Formula & Symmetry & Functional & Remark & Result & experimental value \\
\hline
Nb$_{4}$Fe$_{2}$N & Fd$\bar{3}$m, No. 227 & r2SCAN meta-GGA & - & shear modulus G 110 GPa; Young's modulus 281 GPa; lateral contraction ratio ν 0.28; ρ 8.28 g/cm^3; bulk modulus B 211 GPa; Ranganathan–Ostoja-Starzewski anisotropy index 0.01 & - \\
Ag$_{2}$MgSbSe$_{4}$ & I$\bar{4}$, No. 82 & r²SCAN+rVV10 & - & magnetic polarization J 0.029 T; DOS spin polarization at E$_{F}$ 20 % & - \\
Li2Ce2O2TeSe & P4mm & r2SCAN meta-GGA & - & effective hole mass parallel to the ab plane 16 m0 & - \\
Y$_{2}$GeTe$_{4}$ & C2/m, No. 12 & r²SCAN+rVV10 & - & formation energy from the elements -1.15 eV atom⁻¹ & - \\
BaPt3Ga4 & P4/mmm & r2SCAN meta-GGA & - & electric field gradient (EFG) V$_{zz}$ at barium nuclei 5.44 ×10²¹ V/m²; Ba-site field-gradient asymmetry parameter 0.00; size of the Ba NMR quadrupolar coupling C$_{Q}$ 31.1 MHz; highest zero-field quadrupole resonance frequency of the Ba nuclei 15.5 MHz; electric field gradient (EFG) V$_{zz}$ at gallium nuclei -2.32 ×10²¹ V/m²; Ga-site field-gradient asymmetry parameter 0.44 & - \\
Sr$_{8}$AsP$_{3}$I$_{4}$ & R$\bar{3}$m, No. 166 & r²SCAN+rVV10 & - & formation energy from the elements -1.69 eV atom⁻¹ & - \\
double perovskite Sr$_{2}$ScSbO$_{6}$ & P2$_{1}$/c, No. 14 & r2SCAN meta-GGA & - & formation energy relative to the convex hull 0.0 meV/atom; cohesive energy per atom 5.69 eV atom⁻¹; ρ 5.58 g/cm^3; formation energy E$_{f}$ calculated with spin–orbit coupling (SOC) -2.960 eV atom⁻¹ & Sr2ScSbO6 (tetragonal): density = 5.49 g/cm³ \\
Sc$_{2}$RhB$_{6}$ & Pbam, No. 55 & r2SCAN meta-GGA & metallic, and in good metals electrons carry most of the heat & ratio of bulk modulus to shear modulus 1.22; longitudinal sound velocity 9.65 km s⁻¹; transverse sound velocity 6.04 km s⁻¹; Debye velocity 6.65 km s⁻¹; θ$_{Debye}$ 934 K; minimum lattice contribution to the thermal conductivity 2.7 W m⁻¹ K⁻¹ & - \\
Ca3Au2Sn3 & Cmcm & r2SCAN meta-GGA & - & R at λ = 450 nm 54 %; R at λ = 550 nm 51 %; R at λ = 633 nm 50 %; R at λ = 650 nm 50 % & - \\
Sc$_{2}$MgTiO & P4/mmm, No. 123 & r2SCAN meta-GGA & - & Ti–O nearest-neighbor distance 2.15 Å; Sc–O nearest-neighbor distance 2.21 Å; Sc–Mg nearest-neighbor distance 3.09 Å & - \\
K2ThW3O12 & R-3m & r2SCAN meta-GGA & - & W–O nearest-neighbor distance 1.89 Å; Th–O nearest-neighbor distance 2.31 Å; K–O nearest-neighbor distance 2.76 Å & - \\
AlP$_{3}$ & R$\bar{3}$m, No. 166 & r2SCAN meta-GGA & - & R at λ = 450 nm 52 %; R at λ = 550 nm 47 %; R at λ = 633 nm 49 %; R at λ = 650 nm 49 % & - \\
K$_{2}$PbF$_{4}$ & Pbam, No. 55 & r2SCAN meta-GGA & - & stiffness coefficient c$_{11}$ 64.4 GPa; stiffness coefficient c$_{12}$ 20.5 GPa; stiffness coefficient c$_{13}$ 30.7 GPa; stiffness coefficient c$_{22}$ 33.2 GPa; stiffness coefficient c$_{23}$ 30.0 GPa; stiffness coefficient c$_{33}$ 65.6 GPa & - \\
TiMnRuSb & F$\bar{4}$3m, No. 216 & r2SCAN meta-GGA & - & formation energy from the elements -0.33 eV atom⁻¹ & - \\
NiIBr4 & C2/c & HSE06 hybrid DFT & - & computed band gap 0.00 eV & - \\
Cu$_{2}$CdF$_{8}$ & I422, No. 97 & r²SCAN shifted to the HSE06 gap & - & direct-transition absorption onset at α = 1 × 10⁴ cm⁻¹ 3.84 eV; computed absorption edge offset above E$_{g}$ 0.13 eV; direct-transition absorption onset at α = 10 × 10⁴ cm⁻¹ 4.04 eV; 589 nm absorption coefficient due to k-conserving transitions 0.00 per μm; ideal solar cell efficiency η (thickness L = 0.5 μm, direct absorption) 0.2 % & - \\